Computed values

Formula & Space group & System & Theory & Remark & Result \\
\hline
reaction Rh(acac)(cod)* → Rh(cyclo[CH2CH2CHCHCH2CHCHCH])(acac)* + H* on Rh(211) precovered with 5.6 Al per nm² & - & 1.78 nm² cell, acac: acetylacetonate, cod: 1,5-cyclooctadiene & RPBE//rev-vdW-DF2 & the clean surface was searched harder than the layer; it binds differently on the clean surface & ΔΔE_TS (covered − clean, each vs. gas phase) 1.06 eV \\
the gas-phase ligand exchange Co(CH2CHCH2)(CO)3 + AlH(CH3)2 → CoH(CO)3 + Al(CH2CHCH2)(CH3)2 & - & - & PW6B95-D3(BJ)//ωB97X-D3(BJ) & not checked against measurements & enthalpy change of the reaction at 298 K 42.0 kJ mol⁻¹ \\
a single Fe adatom on W(110) & - & - & RPBE & the same calculation in r2SCAN+rVV10 missed its lab check on barriers & ΔE_hop, easy direction 0.503 eV \\
hexagonal La2O3(0001) hydroxylated to 10.0 OH groups/nm² & - & C atom (bonded to 3 H and O) of intact adsorbed MeOH, coverage 0.83 per nm² & HSE06 ΔSCF on r²SCAN+rVV10 geometries & its lab check passed, but had no case like this; one of several forms of this termination; the surface is metastable, as it has a lower form; a bond of the surface opens; a little less sure, as it converged slowly & C 1s core ionization energy (relative to the vacuum level of the surface with no adsorbate, calibrated using one experimental peak) 290.55 eV \\
TiN & Fm-3m, cubic & cleavage through a sheet of Fe on Ti sites in the (100) plane, 2.79 Fe per nm² or 1 per 4 primitive cells of the plane, neutral cell, cut between atomic planes 2.12 Å apart, with Ti and N outermost on both sides & r²SCAN & - & rigid decohesion energy at an opening of 2.2 Å 3.274 J m⁻²; unrelaxed cleavage energy at full separation 3.538 J m⁻² \\
amorphous Ga-Zn-O with Ga:Zn = 2:1 & - & Ga atom (bonded to 5 O; to 4 O without the defect; 3.75 Å from the defect) at an O vacancy (charge +2; the missing O was bonded to 2 Ga and 1 Zn; nearest metals Ga at 1.9 Å, Ga at 2.2 Å, Zn at 2.5 Å, Ga at 3.4 Å and Ga at 3.5 Å) & r²SCAN & not checked against measurements; a learned potential made the glass; without the cell's charged background, about 0.2 eV higher per unit of positive charge; with the core hole its sign may differ & Ga 1s XPS binding energy shift (initial-state approximation) referenced to the mean of all Ga sites in the defect-free film -0.36 eV; change in the atom's initial-state Ga 1s binding energy on introducing the defect -0.06 eV \\
metathesis reaction TiF4 + BBr3 → TiBrF3 + BBr2F in the gas phase & - & - & transition-state theory with Eckart tunneling on ωB97M-V//ωB97X-D3(BJ) & not checked against measurements & log10 rate constant (cm3 molecule-1 s-1, 100 °C, high-P limit) -16.1; log10 rate constant (cm3 molecule-1 s-1, 200 °C, high-P limit) -15.6; log10 rate constant (cm3 molecule-1 s-1, 300 °C, high-P limit) -15.2; log10 rate constant (cm3 molecule-1 s-1, 400 °C, high-P limit) -14.9 \\
gas-phase dissociation CuF(hfac) → Cu(hfac) + F & - & hfac: hexafluoroacetylacetonato & r²SCAN-D4//ωB97X-D3(BJ) & not checked against measurements & bond dissociation energy at 0 K 4.07 eV \\
Te-doped AlAs (F-43m, 6.25% of As sites substituted, 1.4×10²¹ cm⁻³) & - & periodic array of neutral dopants, at the undoped r2SCAN lattice, no spin-orbit coupling & HSE06 on r²SCAN geometries & not checked against measurements & Fermi level relative to the conduction band minimum 0.488 eV \\
amorphous In-Zn-O with In:Zn = 2:1 & - & O atom (bonded to 4 In; 3.53 Å from the defect) (the higher in shift of 2 such) at interstitial H (charge +1; as a hydroxyl; nearest metals In at 2.6 Å, In at 2.7 Å, In at 2.8 Å, In at 2.9 Å and In at 3.0 Å) & r²SCAN & not checked against measurements; a learned potential made the glass; without the cell's charged background, about 0.2 eV higher per unit of positive charge; with the core hole its sign may differ & O 1s XPS binding energy shift (initial-state approximation) referenced to the mean of all O sites in the defect-free film 0.40 eV; change in the atom's initial-state O 1s binding energy on introducing the defect 0.16 eV \\
surface reaction Si3H8(a) → SiH3SiH2(a) + SiH3(a) on Si-terminated NbSi2(10-12) with Br preadsorbed at 6.5 atoms nm⁻² & - & 1.53 nm² cell & rev-vdW-DF2 & not checked against measurements; the surface itself rearranges; an adsorbed state may be short-lived; the layer rearranges into a higher form than its reference, and a lower one may exist & ΔE_rxn (species adsorbed separately) -0.48 eV \\
fifth intermediate in the aqueous cleavage of the Si-N bond of Si(NHSiH3)(NH2)2-NH2 (a cluster model of silicon nitride) by HF with HCl & - & 3 further explicit waters, etchant at 1 mol/L, its parts already together, associative path; at this point: adduct & B3LYP-D4/C-PCM & - & d(Si–N) for the bond to the leaving group 1.935 Å; new-bond length d(Si–O) 1.659 Å; entering group–reaction centre–leaving group bond angle 92 deg \\